Computed values

We ran r2SCAN ΔSCF on r2SCAN+rVV10 geometries on a surface Hf atom (bonded to 6 O, and to O of the adsorbate; 1.3 Å below the adsorbate-free surface's top heavy atom) beside intact adsorbed EtCOOH on clean m-HfO2(-111) (adsorption density 0.76 nm⁻²) (remark: its lab check passed, but had no case like this; its calibration, in a metal, may not carry over; at best metastable, as a reacted form is lower; a bond of the surface opens; less sure for a transition metal in a compound) and found that its core-level Hf 4f7/2 binding energy (from the vacuum level of the adsorbate-free surface, calibrated to one measured line) is 21.67 eV.